Relaxed structures from a DFT study of N on O's site near the interface of amorphous HfO2 on amorphous InGaZn4O7

They can include metastable forms and reference structures, such as a clean host or a free molecule. Learned potentials proposed many of the starting structures, and made any amorphous part.

A periodic cell (Ga22Hf80In22NO313Zn88, charge +3, net moment 2 μB), relaxed in HSE06:
526
Lattice="11 11 0 -11 11 0 0 0 26.5684" pbc="T T T"
O -6.629 8.657 0.144
O 4.435 8.68 0.321
O 0.135 7.227 0.611
O 6.952 8.994 0.645
O 2.957 17.498 0.632
O -0.031 18.164 0.551
O 3.046 6.534 0.676
In 1.286 13.636 0.799
In 1.458 2.524 0.854
Zn 2.414 8.37 0.897
O -4.267 8.962 0.927
O -1.38 9.501 0.928
Zn -0.07 10.91 0.881
O -1.242 20.517 0.861
O 1.724 10.09 1.006
Zn -10.8 10.799 1.045
Zn -3.579 18.06 1.037
Zn -3.681 7.101 1.106
O -4.855 5.543 1.317
Zn 3.262 11.254 1.349
Zn 5.993 12.811 1.329
O -4.855 16.61 1.313
O 1.423 4.509 1.442
Zn -8.159 8.361 1.445
O -9.14 9.96 1.536
In 8.065 10.533 1.506
O -5.831 11.027 1.542
O 5.174 11.027 1.492
Zn -5.219 12.889 1.476
O 1.268 15.555 1.465
In -3.124 10.543 1.611
Zn 4.295 5.589 1.903
O -0.165 1.6 2.006
Zn 5.613 9.138 2.03
O -0.27 12.617 1.977
Zn 4.396 17.023 1.967
Zn -0.869 7.935 2.203
Zn -7.683 11.05 2.18
Zn -0.811 18.918 2.184
O 2.543 12.794 2.324
O 7.792 12.354 2.435
O -3.349 12.482 2.365
Zn -5.511 9.113 2.488
O -8.418 12.842 2.501
O -5.89 14.52 2.464
O 5.405 14.166 2.561
O -2.138 4.091 2.678
Zn -4.126 4.367 2.694
O -2.198 15.118 2.692
Zn -4.168 15.426 2.722
O -2.572 18.225 2.741
Ga -1.715 2.343 2.799
O -2.584 7.205 2.789
Ga -1.809 13.36 2.795
O -6.805 7.783 2.896
Zn 1.435 5.214 3.187
Zn 1.47 16.177 3.224
O 4.079 9.041 3.307
O 6.982 9.833 3.405
O 3.376 5.639 3.648
O -3.97 9.915 3.577
Zn 0.932 12.783 3.635
In 3.688 14.13 3.603
O 3.446 16.363 3.59
Zn 0.95 1.821 3.723
O 0.046 6.449 3.719
O 0.084 17.474 3.675
In -7.344 14.146 3.81
O -0.762 20.136 3.911
O -0.75 9.137 3.956
N 3.94 10.076 3.955
O -7.044 10.577 4.036
In -2.014 5.644 4.141
In -1.992 16.69 4.12
Zn 6.013 11.288 4.233
O 1.696 3.558 4.416
Zn -2.854 8.593 4.41
Zn 8.188 8.632 4.358
Zn -5.235 11.153 4.418
O 1.711 14.439 4.37
O -1.028 1.859 4.515
O -1.077 12.832 4.491
O -3.961 4.802 4.623
O -3.966 15.865 4.633
Ga 3.576 17.987 4.622
O 2.16 19.324 4.59
Zn -0.956 10.906 4.745
Zn 10.15 10.907 4.729
O 2.107 8.226 4.757
Ga 0.38 18.919 4.784
Ga 0.284 7.874 4.85
O 4.968 12.892 4.909
O -5.974 13.066 4.999
Ga 3.354 6.79 5.109
O -9.75 11.278 5.097
O 1.284 11.273 5.092
Ga -8.289 9.994 5.181
Ga 2.529 9.914 5.368
Zn -4.638 14.347 5.536
Zn 6.263 14.279 5.46
O -2.768 18.174 5.644
O -2.766 7.134 5.66
O -5.987 7.34 5.714
O 4.967 7.347 5.726
O -0.995 15.929 5.841
Zn 0.932 4.589 5.922
O -1.032 4.904 5.898
Zn 1.021 15.639 5.857
Zn -1.495 3.003 6.124
Zn -4.533 6.08 6.065
O 8.866 10.387 6.071
Zn -1.464 14.034 6.104
Zn -4.516 17.127 6.11
O -2.134 10.376 6.158
O 6.029 10.8 6.238
O 2.353 17.043 6.188
O 2.301 5.931 6.435
O -5.031 10.81 6.396
Ga 1.172 12.357 6.644
O 0.054 18.904 6.583
Ga 1.16 1.294 6.67
O 0.003 7.855 6.651
Zn 5.37 8.969 6.739
Zn 4.645 12.191 6.716
O -3.256 13.389 6.743
O 7.709 13.369 6.698
Zn -5.721 8.906 6.848
Zn -6.342 12.28 6.758
O 0.429 2.94 6.949
O -7.748 9.462 6.898
O 3.387 9.618 6.928
Ga 7.656 11.468 6.927
O 0.436 13.99 6.897
O 5.311 15.429 6.855
O -5.691 15.481 6.908
Ga -3.362 11.468 6.965
In -1.574 17.546 7.308
Zn -0.866 20.54 7.343
In -1.625 6.535 7.354
Zn -0.859 9.548 7.442
O -8.159 12.089 7.383
O 2.825 12.148 7.401
Zn 3.678 16.286 7.449
Zn 1.979 18.646 7.55
O 0.061 0.262 7.713
Zn 3.696 5.177 7.681
O 0.099 11.289 7.694
Zn 1.616 7.339 7.943
O -3.407 5.488 7.988
O -3.412 16.514 7.972
O -4.749 8.302 8.435
O 6.272 8.307 8.355
O 5.213 12.968 8.441
In -4.44 14.635 8.444
In 6.523 14.635 8.421
Ga -8.345 10.422 8.498
Ga 2.628 10.437 8.511
O -5.776 12.996 8.498
Zn 0.624 3.869 8.746
O -0.162 5.683 8.696
O 7.637 11.218 8.727
Zn 0.627 14.897 8.702
O -0.353 16.57 8.72
O -1.684 19.371 8.718
O -1.655 8.361 8.795
O 1.377 9.084 8.839
O -3.341 11.231 8.766
O 3.466 17.857 8.751
O 3.362 6.844 8.932
O 2.584 15.138 8.894
O 1.431 20.07 8.86
O 2.582 4.098 8.984
Zn -7.689 13.305 9.23
Zn 3.305 13.344 9.173
Ga 0.226 0.906 9.444
Ga 0.226 11.931 9.429
Zn 4.573 8.307 9.469
In -4.277 6.473 9.61
O -6.826 10.221 9.636
O 4.153 10.213 9.629
Zn -5.27 11.498 9.623
Zn 5.694 11.528 9.619
In -4.264 17.437 9.627
Zn -6.457 8.281 9.692
O -0.34 2.579 9.809
In 7.631 9.329 9.806
O -8.971 11.77 9.808
O 2.021 11.753 9.827
O -0.314 13.604 9.801
In -3.319 9.328 9.857
O -5.678 15.888 10.014
O 5.339 15.911 10.024
In -0.157 19.919 10.231
Ga -0.689 5.954 10.446
In -0.085 8.986 10.385
O -0.919 10.916 10.386
O 10.075 10.866 10.362
Zn 8.226 12.337 10.43
Zn -2.744 12.352 10.435
O -3.639 14.126 10.405
O 7.338 14.113 10.383
In 3.287 16.534 10.41
Ga -0.735 16.913 10.458
In 3.293 5.475 10.55
O -2.538 6.114 10.823
O 6.026 7.966 10.848
O -4.765 8.022 10.943
O -2.579 17.1 10.882
O 0.566 7.142 11.044
O 4.052 13.103 11.015
O -4.081 11.003 11.116
O 6.864 10.985 11.082
O -6.929 13.085 11.054
O 0.461 18.154 11.07
Zn -5.428 14.334 11.378
Zn 5.55 14.362 11.366
O -2.012 8.883 11.527
In 3.322 10.986 11.55
O -2.109 19.868 11.469
Zn -2.564 4.269 11.593
O -7.267 7.326 11.558
In -7.671 11.004 11.556
Zn -2.558 15.255 11.647
O -0.558 4.569 11.672
O -0.542 15.563 11.712
Zn -0.238 2.632 11.773
Zn -0.233 13.627 11.764
O 1.577 9.812 11.934
O -9.423 9.91 11.972
O 2.286 4.596 12.142
O 3.708 6.909 12.108
O 2.415 15.709 12.133
Zn 2.013 19.044 12.093
Zn 2.059 7.965 12.19
Zn 9.437 10.614 12.23
Zn -1.603 10.659 12.269
O -1.922 12.635 12.306
O 9.075 12.596 12.272
Zn -8.244 13.669 12.445
Zn 2.752 13.702 12.39
Zn -2.735 7.385 12.517
Ga 5.167 7.949 12.588
Ga -5.838 8.012 12.59
O 4.705 9.731 12.589
O -6.26 9.813 12.625
Zn -2.682 18.384 12.555
Zn 6.365 10.786 12.945
O 1.008 1.879 12.998
Zn -4.603 10.828 12.969
O 1.035 12.855 12.963
Zn 0.537 5.454 13.084
Zn 0.558 16.499 13.079
O -5.855 15.03 13.168
O 5.147 14.997 13.187
O -4.488 7.011 13.414
O 6.556 7.04 13.421
O 3.75 11.942 13.442
O -2.811 4.102 13.521
O -7.292 11.996 13.472
O -2.807 15.127 13.568
Zn 3.485 5.116 13.67
Zn -9.957 10.898 13.714
Zn 1.042 10.873 13.706
O 1.466 18.161 13.72
O 1.37 7.133 13.785
O -4.445 12.649 13.806
O 6.551 12.612 13.792
Ga 8.276 13.278 13.842
Zn 3.484 15.981 13.786
O -1.468 6.668 13.867
O -0.799 9.998 13.895
Ga -2.718 13.303 13.887
O -1.406 17.672 13.871
O -0.797 20.978 13.868
Zn -4.491 5.079 13.959
Zn -4.504 16.098 13.979
Zn -0.28 8.131 14.329
O -3.826 9.588 14.283
O 7.167 9.6 14.291
Zn -0.215 19.141 14.309
O 2.938 14.151 14.418
O 2.962 3.231 14.453
O -0.077 4.287 14.646
O -6.499 8.155 14.633
Zn -6.934 10.297 14.6
Zn 4.084 10.258 14.612
O -0.059 15.296 14.638
O 4.52 8.205 14.734
Hf 4.818 13.212 14.69
Hf -6.186 13.258 14.697
O 2.193 9.74 14.892
O -8.802 9.751 14.922
Hf 1.136 2.719 15.001
Hf 1.102 13.685 14.994
O 9.303 12.531 15.169
O -1.669 12.557 15.195
Hf -1.721 5.282 15.352
Hf 2.565 7.734 15.421
Hf -2.262 10.334 15.384
Hf 8.75 10.333 15.37
Hf -1.706 16.285 15.36
Hf 2.582 18.723 15.414
O 3.096 5.783 15.468
Hf -4.493 7.842 15.51
Hf 6.513 7.858 15.529
O 3.066 16.752 15.499
O -3.734 5.895 15.604
O 0.967 11.849 15.599
O -10.022 11.884 15.613
O -3.719 16.914 15.614
O -6.231 11.703 16.018
O 4.782 11.677 16.022
O -5.883 14.797 16.043
O 5.072 14.766 16.043
O -2.532 8.349 16.112
O 0.647 18.921 16.129
O -2.517 19.357 16.112
O -2.801 3.772 16.219
O 0.633 7.985 16.16
O -2.787 14.786 16.242
O -3.464 11.489 16.535
O -0.773 10.017 16.648
O 7.558 11.459 16.567
O -0.725 21.004 16.6
O 1.821 3.34 16.835
O 1.81 14.298 16.812
Hf -9.672 10.298 16.873
Hf 1.299 10.277 16.872
O -5.6 6.583 17.01
O 5.392 6.571 17.021
O -5.155 9.117 16.962
O 5.885 9.103 17.019
Hf 3.391 4.64 17.128
O -1.168 6.043 17.137
O -8.086 8.755 17.191
O 2.894 8.764 17.195
Hf -2.257 13.084 17.226
Hf 8.75 13.08 17.2
Hf 3.372 15.603 17.166
O -1.171 17.042 17.153
Hf -4.404 4.71 17.363
Hf -4.4 15.73 17.374
Hf -0.894 19.059 17.446
Hf -0.918 8.054 17.464
Hf -5.146 11.073 17.654
Hf 5.861 11.066 17.672
O -0.752 3.515 18.06
O -9.047 11.719 18.086
O 1.937 11.692 18.091
O -0.747 14.515 18.07
Hf -6.509 7.928 18.188
Hf 4.478 7.933 18.181
O -0.849 1.038 18.299
O 2.988 6.225 18.338
O -0.841 12.046 18.306
O 7.251 13.836 18.311
O -3.75 13.869 18.327
O 3.007 17.223 18.343
Hf 0.912 2.316 18.52
Hf 0.908 13.3 18.524
O 4.898 15.25 18.508
O -6.111 15.26 18.501
O 0.339 20.404 18.634
O -3.316 5.771 18.727
O 0.314 9.404 18.66
O -3.319 16.826 18.756
O -2.254 8.669 18.929
O -2.228 19.668 18.922
O -6.241 9.878 18.966
O 4.717 9.885 18.96
O -3.494 11.281 18.998
O 7.488 11.257 19.031
O 2.325 3.798 19.24
Hf -1.457 5.09 19.183
O -5.902 12.488 19.209
O 5.103 12.485 19.225
O 2.34 14.799 19.2
Hf -1.451 16.095 19.187
O 0.334 6.878 19.378
O 0.352 17.887 19.373
Hf -1.624 10.607 19.57
Hf 9.367 10.611 19.563
O -5.33 7.447 19.847
O 5.643 7.435 19.828
Hf 1.876 5.684 20.085
Hf -6.81 14.224 20.087
Hf 4.197 14.222 20.1
Hf 1.884 16.69 20.074
Hf -3.318 7.717 20.331
Hf 7.67 7.68 20.272
Hf -3.794 12.975 20.291
Hf 7.208 12.973 20.29
O -2.35 3.618 20.376
Hf 1.058 8.748 20.376
O -2.359 14.637 20.382
Hf 1.072 19.756 20.36
O 0.631 2 20.53
Hf -6.637 10.968 20.549
O 0.632 12.998 20.535
O 2.764 7.574 20.636
O -8.595 10.302 20.551
O 2.399 10.285 20.618
Hf 4.351 10.962 20.555
O 2.782 18.582 20.626
O -0.055 4.681 20.745
O -0.053 15.674 20.727
O -2.016 12.121 20.836
O -2.005 6.398 20.918
O 8.979 12.111 20.856
O -1.991 17.412 20.91
O -0.116 10.33 21.072
O -5.096 14.398 21.103
O 5.914 14.398 21.114
O -0.118 21.332 21.051
O 3.603 5.019 21.191
O -7.667 12.656 21.183
O 3.331 12.655 21.185
O 3.598 16.001 21.18
O -2.611 9.514 21.316
O 8.347 9.514 21.298
O -4.83 11.518 21.424
O 6.165 11.503 21.435
Hf -0.991 2.725 21.573
Hf -1.005 13.729 21.568
Hf -6.29 7.417 21.672
Hf 4.702 7.373 21.654
Hf -9.412 11.695 21.822
Hf 1.58 11.708 21.844
O 4.726 9.433 21.881
O -6.273 9.46 21.906
O -0.033 7.969 22.107
O -0.054 18.999 22.09
O -4.266 8.011 22.196
O 6.719 7.967 22.157
O 1.432 5.958 22.346
O 1.421 16.962 22.301
Hf -0.74 5.882 22.42
Hf -0.736 16.886 22.412
O -5.235 5.908 22.65
O 5.736 5.874 22.671
Hf 6.589 10.028 22.69
Hf -4.397 10.07 22.735
O -3.113 13.528 22.673
O 7.878 13.539 22.683
Hf 9.868 9.878 22.833
O -0.144 1.164 22.947
Hf -1.081 9.864 22.881
Hf -4.43 15.053 22.941
Hf 6.573 15.1 22.944
O 1.798 3.336 23.029
O -9.326 9.739 23
O -0.147 12.173 22.954
O 1.813 14.288 22.982
O 1.533 9.74 23.084
Hf 3.002 15.744 23.129
O -0.671 3.939 23.199
Hf 3.039 4.739 23.154
O -0.662 14.949 23.196
O -2.683 5.52 23.425
O 3.591 7.313 23.362
O -2.705 16.486 23.378
O 3.575 18.284 23.354
Hf 1.568 7.715 23.489
Hf 1.542 18.732 23.46
O -2.692 10.889 23.574
O 8.263 10.883 23.583
O -6.342 14.486 23.635
O 4.659 14.525 23.628
O -8.647 12.031 23.779
O 2.377 11.979 23.804
O -2.223 19.321 23.824
O -2.12 8.283 23.851
Hf -3.861 7.094 24.113
Hf -3.857 18.04 24.061
O 5.721 11.54 24.236
O -5.258 11.604 24.236
Hf 0.55 13.531 24.445
Hf 0.577 2.494 24.473
O 5.87 8.791 24.524
O -4.935 8.902 24.525
O -0.028 17.735 24.488
O 0.049 6.752 24.575
Hf 7.792 12.563 24.607
Hf -3.224 12.516 24.658
O -0.201 20.658 24.705
Hf -6.942 12.904 24.844
Hf 4.019 12.97 24.827
Zn -1.834 4.177 24.885
O 2.592 5.744 24.905
O -0.23 9.718 24.858
O -3.802 14.594 24.946
O 7.198 14.618 24.944
Zn -1.85 15.173 24.888
O 2.476 16.715 24.851
Hf -9.153 10.451 24.98
O -1.442 2.13 25.106
Hf 1.776 10.486 25.062
O -1.458 13.152 25.1
O 5.651 6.116 25.27
O -5.381 6.164 25.264
O 2.264 8.467 25.307
O 2.16 19.435 25.273
Hf 4.074 7.269 25.445
Hf -7.076 7.205 25.465
O 2.413 2.918 25.624
O 2.408 13.939 25.605
Hf -1.146 19.105 25.632
O 0.018 4.139 25.749
Hf -1.134 8.105 25.695
O -7.331 11.048 25.746
O 3.664 11.114 25.842
O 0.013 15.123 25.764
O -2.764 6.97 25.946
O -2.738 17.88 25.865
O 0.828 0.891 26.047
Hf 5.611 10.259 25.962
O 0.749 12.013 25.998
Hf -5.44 10.206 26.063
Zn -5.051 15.406 26.234
Zn 5.91 15.433 26.23
O -3.697 11.383 26.315
O 7.257 11.516 26.343
O 5.122 13.63 26.334
Hf 1.153 5.657 26.352
O -5.872 13.624 26.369
Hf 1.104 16.707 26.375
